DFT results

Q: What does r2SCAN with a full core hole give for an O atom (neighbours Zn at 1.97 Å (which has 4 O), Zn at 1.98 Å (4 O), In at 2.06 Å (4 O), In at 2.35 Å (6 O)) in amorphous indium-zinc oxide (2:1 In:Zn) (defect-free quenched configuration #5, spectral broadening 1 eV, measured ZnO peak used as the energy calibration standard) (remark: not checked against measurements; a learned potential made the glass)?
A: The absolute height of the 1st of 3 peaks in the oxygen K-edge absorption spectrum is 0.97 Mb, the X-ray absorption cross-section σ at the 2nd of 3 O K-edge peaks is 0.72 Mb and the O K-edge NEXAFS cross section at the 3rd of 3 maxima is 0.60 Mb.

Task: estimate the LAK with a full core hole on r2SCAN geometries result for an O atom (neighbours Ga at 1.90 Å (which has 4 O), Ga at 1.97 Å (4 O), Zn at 2.09 Å (4 O), In at 2.36 Å (5 O)) in amorphous InGaZnO4 with a low mass density of 5.53 g cm⁻³ (defect-free quenched configuration #8, spectral broadening 1 eV, measured ZnO peak used as the energy calibration standard) (remark: not checked against measurements; a learned potential made the glass).
Answer: absolute height of the 1st of 3 peaks in the oxygen K-edge absorption spectrum 1.55 Mb, X-ray absorption cross-section σ at the 2nd of 3 O K-edge peaks 0.83 Mb and O K-edge NEXAFS cross section at the 3rd of 3 maxima 0.50 Mb

Task: estimate the LAK with a full core hole on r2SCAN geometries result for an O atom (neighbours Ga at 1.86 Å (which has 5 O), Ga at 1.87 Å (4 O), In at 2.22 Å (6 O)) in amorphous indium-gallium oxide (1:5 In:Ga) (defect-free quenched configuration #6, spectral broadening 1 eV, measured ZnO peak used as the energy calibration standard) (remark: not checked against measurements; a learned potential made the glass).
Answer: absolute height of the 1st of 3 peaks in the oxygen K-edge absorption spectrum 1.24 Mb, X-ray absorption cross-section σ at the 2nd of 3 O K-edge peaks 1.03 Mb and O K-edge NEXAFS cross section at the 3rd of 3 maxima 0.37 Mb

Q: What does r2SCAN with half a core hole give for an O atom (neighbours Ga at 1.84 Å (which has 4 O), Zn at 2.01 Å (4 O), In at 2.05 Å (5 O)) in a-In–Ga–Zn–O with cation ratio In:Ga:Zn = 1:3:2 (defect-free quenched configuration #5, spectral broadening 1 eV, measured ZnO peak used as the energy calibration standard) (remark: not checked against measurements; a learned potential made the glass)?
A: The O K-edge XAS cross section at the maximum of the sole peak is 1.39 Mb.

Task: estimate the LAK with a full core hole on r2SCAN geometries result for an O atom (neighbours Zn at 1.91 Å (which has 4 O), Zn at 1.92 Å (4 O), In at 2.09 Å (6 O)) in amorphous indium-zinc oxide (1:3 In:Zn) (defect-free quenched configuration #6, spectral broadening 1 eV, measured ZnO peak used as the energy calibration standard) (remark: not checked against measurements; a learned potential made the glass).
Answer: absolute height of the 1st of 2 peaks in the oxygen K-edge absorption spectrum 1.05 Mb and X-ray absorption cross-section σ at the 2nd of 2 O K-edge peaks 0.84 Mb

Q: What does r2SCAN with half a core hole give for an O atom (neighbours Ga at 1.92 Å (which has 4 O), Zn at 1.99 Å (4 O), Zn at 2.00 Å (4 O), Zn at 2.01 Å (4 O)) in amorphous gallium-zinc oxide (1:2 Ga:Zn) (defect-free quenched configuration #7, spectral broadening 1 eV, measured ZnO peak used as the energy calibration standard) (remark: not checked against measurements; a learned potential made the glass)?
A: The absolute height of the 1st of 5 peaks in the oxygen K-edge absorption spectrum is 1.09 Mb, the X-ray absorption cross-section σ at the 2nd of 5 O K-edge peaks is 0.96 Mb, the O K-edge NEXAFS cross section at the 3rd of 5 maxima is 0.99 Mb, the σ_peak (O K-edge, peak 4 of 5) is 0.95 Mb and the σ_peak (O K-edge, peak 5 of 5) is 0.46 Mb.

Task: estimate the LAK with a full core hole on r2SCAN geometries result for an O atom (neighbours Zn at 1.92 Å (which has 4 O), Zn at 1.92 Å (4 O), Zn at 2.01 Å (4 O), Zn at 2.20 Å (4 O)) in amorphous indium-zinc oxide (1:2 In:Zn) (defect-free quenched configuration #3, spectral broadening 1 eV, measured ZnO peak used as the energy calibration standard) (remark: not checked against measurements; a learned potential made the glass).
Answer: O K-edge XAS cross section at the maximum of the sole peak 1.27 Mb

Task: estimate the LAK with a full core hole on r2SCAN geometries result for an O atom (neighbours Zn at 1.88 Å (which has 4 O), Zn at 1.90 Å (4 O), Ga at 1.98 Å (5 O)) in amorphous gallium-zinc oxide (1:5 Ga:Zn) (defect-free quenched configuration #6, spectral broadening 1 eV, measured ZnO peak used as the energy calibration standard) (remark: not checked against measurements; a learned potential made the glass).
Answer: absolute height of the 1st of 3 peaks in the oxygen K-edge absorption spectrum 0.77 Mb, X-ray absorption cross-section σ at the 2nd of 3 O K-edge peaks 0.94 Mb and O K-edge NEXAFS cross section at the 3rd of 3 maxima 0.37 Mb

Q: What does LAK with a full core hole on r2SCAN geometries give for an O atom (neighbours Ga at 1.84 Å (which has 4 O), Ga at 1.87 Å (4 O), Ga at 2.05 Å (5 O), Zn at 2.37 Å (6 O)) in amorphous Ga-Zn oxide (Ga:Zn = 2:1) (defect-free, quenched sample 3, 1 eV broadening, energy scale calibrated to ZnO's measured peak) (remark: not checked against measurements; a learned potential made the glass)?
A: The absolute height of the 1st of 2 peaks in the oxygen K-edge absorption spectrum is 1.12 Mb and the X-ray absorption cross-section σ at the 2nd of 2 O K-edge peaks is 0.89 Mb.

Q: What does r2SCAN with half a core hole give for an O atom (neighbours In at 2.04 Å (which has 5 O), In at 2.12 Å (6 O), In at 2.21 Å (6 O)) in amorphous indium-gallium oxide (3:1 In:Ga) (defect-free quenched configuration #8, spectral broadening 1 eV, measured ZnO peak used as the energy calibration standard) (remark: not checked against measurements; a learned potential made the glass)?
A: The absolute height of the 1st of 3 peaks in the oxygen K-edge absorption spectrum is 0.77 Mb, the X-ray absorption cross-section σ at the 2nd of 3 O K-edge peaks is 1.15 Mb and the O K-edge NEXAFS cross section at the 3rd of 3 maxima is 0.48 Mb.

Task: estimate the r2SCAN with half a core hole result for an O atom (neighbours In at 2.02 Å (which has 4 O), In at 2.12 Å (6 O), In at 2.18 Å (6 O)) in amorphous indium-zinc oxide (5:1 In:Zn) (defect-free quenched configuration #1, spectral broadening 1 eV, measured ZnO peak used as the energy calibration standard) (remark: not checked against measurements; a learned potential made the glass).
Answer: absolute height of the 1st of 2 peaks in the oxygen K-edge absorption spectrum 1.00 Mb and X-ray absorption cross-section σ at the 2nd of 2 O K-edge peaks 0.99 Mb

Task: estimate the LAK with a full core hole on r2SCAN geometries result for an O atom (neighbours Ga at 2.01 Å (which has 5 O), Ga at 2.03 Å (5 O), In at 2.10 Å (5 O), In at 2.39 Å (6 O)) in a-In–Ga–Zn–O with cation ratio In:Ga:Zn = 2:3:1 (defect-free quenched configuration #8, spectral broadening 1 eV, measured ZnO peak used as the energy calibration standard) (remark: not checked against measurements; a learned potential made the glass).
Answer: absolute height of the 1st of 4 peaks in the oxygen K-edge absorption spectrum 1.19 Mb, X-ray absorption cross-section σ at the 2nd of 4 O K-edge peaks 0.71 Mb, O K-edge NEXAFS cross section at the 3rd of 4 maxima 0.63 Mb and σ_peak (O K-edge, peak 4 of 4) 0.40 Mb

Q: What does r2SCAN with a full core hole give for an O atom (neighbours Zn at 1.88 Å (which has 3 O), Zn at 1.90 Å (4 O), Zn at 1.92 Å (4 O); 3.35 Å from the defect) at an O vacancy (charge 0; the missing O was bonded to 4 Zn; nearest metals Zn at 1.6 Å, Zn at 1.7 Å, Zn at 1.8 Å, Zn at 2.0 Å and Zn at 3.4 Å) in amorphous indium-zinc oxide (1:5 In:Zn) (spectrum broadened by 1 eV, photon energies calibrated using the experimental ZnO peak) (remark: not checked against measurements; a learned potential made the glass)?
A: The absolute height of the 1st of 4 peaks in the oxygen K-edge absorption spectrum is 0.69 Mb, the X-ray absorption cross-section σ at the 2nd of 4 O K-edge peaks is 0.83 Mb, the O K-edge NEXAFS cross section at the 3rd of 4 maxima is 0.42 Mb and the σ_peak (O K-edge, peak 4 of 4) is 0.42 Mb.

Q: What does r2SCAN with half a core hole give for an O atom (neighbours Ga at 1.86 Å (which has 5 O), In at 2.01 Å (5 O), In at 2.21 Å (5 O)) in amorphous indium-gallium oxide (1:2 In:Ga) (defect-free quenched configuration #2, spectral broadening 1 eV, measured ZnO peak used as the energy calibration standard) (remark: not checked against measurements; a learned potential made the glass)?
A: The absolute height of the 1st of 4 peaks in the oxygen K-edge absorption spectrum is 0.63 Mb, the X-ray absorption cross-section σ at the 2nd of 4 O K-edge peaks is 1.03 Mb, the O K-edge NEXAFS cross section at the 3rd of 4 maxima is 0.85 Mb and the σ_peak (O K-edge, peak 4 of 4) is 0.74 Mb.

Q: What does r2SCAN with a full core hole give for an O atom (neighbours Ga at 1.80 Å (which has 4 O), Zn at 1.91 Å (4 O), In at 2.39 Å (5 O)) in amorphous In-Ga-Zn oxide (In:Ga:Zn = 1:4:1) (defect-free, quenched sample 8, 1 eV broadening, energy scale calibrated to ZnO's measured peak) (remark: not checked against measurements; a learned potential made the glass)?
A: The absolute height of the 1st of 5 peaks in the oxygen K-edge absorption spectrum is 0.94 Mb, the X-ray absorption cross-section σ at the 2nd of 5 O K-edge peaks is 0.94 Mb, the O K-edge NEXAFS cross section at the 3rd of 5 maxima is 0.67 Mb, the σ_peak (O K-edge, peak 4 of 5) is 0.44 Mb and the σ_peak (O K-edge, peak 5 of 5) is 0.42 Mb.

Q: What does r2SCAN with half a core hole give for an O atom (neighbours Ga at 1.84 Å (which has 5 O), Ga at 1.86 Å (5 O), Zn at 2.08 Å (5 O), Zn at 2.09 Å (4 O)) in a-In–Ga–Zn–O with cation ratio In:Ga:Zn = 1:2:1 (defect-free quenched configuration #5, spectral broadening 1 eV, measured ZnO peak used as the energy calibration standard) (remark: not checked against measurements; a learned potential made the glass)?
A: The absolute height of the 1st of 2 peaks in the oxygen K-edge absorption spectrum is 0.83 Mb and the X-ray absorption cross-section σ at the 2nd of 2 O K-edge peaks is 1.15 Mb.